First-principles data

Within HSE06 on r²SCAN+rVV10 geometries, polar orthorhombic (Pca21) Hf0.5Zr0.5O2 with La on 6.25% of the cation sites and compensating vacancies on 1.56% of the O sites (Hf15Zr15La2O63 SQS (one configuration), (111) film strained biaxially by 0%, collective polarization reversal, anions crossing the cation planes, Pbcm-mediated) (remark: not checked against measurements) is found to have an energy barrier for polarization reversal of 163.8 meV per formula unit.
Within LDA, polar Pca2₁ ZrO2 with cation-site fractions of 6.25% Lu and 6.25% Ta (zero external stress, single Zr28Lu2Ta2O64 SQS cell, lowest-lying free (unconstrained) switching path found, 32-f.u. cell) (remark: not checked against measurements; its saddle is one of uniform reversal) is found to have an energy barrier for polarization reversal of 33.7 meV per formula unit.
polar Pca2₁ HfO2 with cation-site fractions of 12.5% Y and 12.5% Ta (zero external stress, single Hf24Y4Ta4O64 SQS cell, lowest-lying free (unconstrained) switching path found, 32-f.u. cell) was studied in r²SCAN+rVV10 (remark: not checked against measurements), where its energy barrier for polarization reversal equals 41.3 meV per formula unit.
Within r²SCAN+rVV10, lutetium-doped wurtzite AlN (16.7% of cation sites) (Al40Lu8N48 SQS (one configuration), (0001) film strained biaxially by +2%, homogeneous +P to -P or reverse switching through the layered hexagonal structure) (remark: not checked against measurements) is found to have an energy barrier for polarization reversal of 250.1 meV per formula unit, an energy of the switched state relative to the initial state, with the dopant sites unchanged of 1.8 meV per formula unit and a Ps along c (ΔP/2) of 111.0 μC/cm2.
Within LDA, polar orthorhombic (Pca21) Hf0.5Zr0.5O2 with Ca on 3.12% of the cation sites and compensating vacancies on 1.56% of the O sites (Zr16Hf15CaO63 SQS (one configuration), (111) film strained biaxially by -1%, collective polarization reversal, anions crossing the cation planes, Pbcm-mediated) (remark: not checked against measurements) is found to have an energy barrier for polarization reversal of 147.8 meV per formula unit, an energy of the switched state relative to the initial state, with the dopant sites unchanged of 0.9 meV per formula unit and a Ps along c (ΔP/2) of 65.0 μC/cm2.
Within r²SCAN+rVV10, wz-AlN:Ca,Ti with 8.33% Ca and 8.33% Ti as percentages of all cation sites (zero stress, single Al40Ca4Ti4N48 SQS, homogeneous polarization switching via the nonpolar h-BN-like phase) (remark: not checked against measurements) is found to have an energy barrier for polarization reversal of 183.9 meV per formula unit, an energy of the switched state relative to the initial state, with the dopant sites unchanged of 15.3 meV per formula unit and a Ps along c (ΔP/2) of 126.8 μC/cm2.
Within LDA, polar orthorhombic (Pca21) ZrO2 with Sr on 3.12% of the cation sites and compensating vacancies on 1.56% of the O sites ((001) film, εxx = εyy = 0%, single SQS cell (Zr31SrO63), lowest unconstrained switching pathway found, 32 f.u. switched) (remark: not checked against measurements) is found to have an energy barrier for polarization reversal of 31.7 meV per formula unit.
polar orthorhombic (Pca21) Hf0.5Zr0.5O2 with Ga on 6.25% of the cation sites and compensating vacancies on 1.56% of the O sites ((001) film at +1% biaxial strain, one quasi-random Hf15Zr15Ga2O63 cell, uniform polarization reversal with oxygen crossing the cation planes, through Pbcm) was studied in LDA (remark: not checked against measurements), where its energy barrier for polarization reversal equals 142.4 meV per formula unit, its energy of the switched state relative to the initial state, with the dopant sites unchanged equals 6.3 meV per formula unit and its Ps along c (ΔP/2) equals 70.7 μC/cm2.
O-deficient orthorhombic Pca2_1 HfO2 with uncompensated vacancies on 3.12% of the O sites (crossing pathway (O through the cation planes, via Pbcm), uniform ferroelectric switching in a Hf32O62 supercell at zero stress) was studied in LDA (remark: not checked against measurements), where its energy barrier for polarization reversal equals 137.1 meV per formula unit, its energy of the switched state relative to the initial state, with the dopant sites unchanged equals 0.0 meV per formula unit and its Ps along c (ΔP/2) equals 66.0 μC/cm2.
indium-doped wurtzite Al0.83Sc0.17N (16.7% of cation sites) (zero external stress, single Al32Sc8In8N48 SQS cell, lowest-lying free (unconstrained) switching path found, 48-f.u. cell) was studied in HSE06 on r²SCAN+rVV10 geometries (remark: not checked against measurements), where its energy barrier for polarization reversal equals 79.6 meV per formula unit.
Within LDA, polar orthorhombic (Pca21) ZrO2 with Cd on 6.25% of the cation sites and compensating vacancies on 3.12% of the O sites (zero external stress, single Zr30Cd2O62 SQS cell, lowest-lying free (unconstrained) switching path found, 32-f.u. cell) (remark: not checked against measurements) is found to have an energy barrier for polarization reversal of 28.7 meV per formula unit.
polar orthorhombic (Pca21) ZrO2 with Si on 6.25% of the cation sites (stress-free, one quasi-random Zr30Si2O64 cell, uniform polarization reversal with the polar and spacer layers swapping roles) was studied in r²SCAN+rVV10 (remark: not checked against measurements; the path passes a structure below both polar states), where its energy barrier for polarization reversal equals 13.1 meV per formula unit.
Within LDA, polar orthorhombic (Pca21) HfO2 with Sr on 3.12% of the cation sites and compensating vacancies on 1.56% of the O sites ((111) film at -3% biaxial strain, one quasi-random Hf31SrO63 cell, uniform polarization reversal with oxygen crossing the cation planes, through Pbcm) (remark: not checked against measurements) is found to have an energy barrier for polarization reversal of 127.4 meV per formula unit, an energy of the switched state relative to the initial state, with the dopant sites unchanged of -2.8 meV per formula unit and a Ps along c (ΔP/2) of 62.8 μC/cm2.
Within HSE06 on r²SCAN+rVV10 geometries, polar orthorhombic (space group No. 29) Hf0.5Zr0.5O2 with Sn on 6.25% of cation sites and uncompensated V_O on 1.56% of the O sublattice (stress-free, one SQS (Hf15Zr15Sn2O63), homogeneous switching, polar layers become spacers and spacers become polar) (remark: not checked against measurements; may be too low, as this method's own top may lie elsewhere; another path to the same state is lower) is found to have an energy barrier for polarization reversal of 39.3 meV per formula unit.
orthorhombic Pca2_1 Hf0.5Zr0.5O2 with La and Sc on 6.25% and 6.25% of the cation sites and compensating V_O on 3.12% of the O sites (zero external stress, single Hf14Zr14La2Sc2O62 SQS cell, lowest-lying free (unconstrained) switching path found, 32-f.u. cell) was studied in HSE06 on r²SCAN+rVV10 geometries (remark: not checked against measurements; the polar phase is strongly distorted), where its energy barrier for polarization reversal equals 81.9 meV per formula unit.
Within PBEsol, w-ZnO ((0001) epitaxial film, biaxial strain of -1%, spatially uniform P reversal passing through hexagonal BN-like layers) (remark: not checked against measurements) is found to have an energy barrier for polarization reversal of 302.7 meV per formula unit.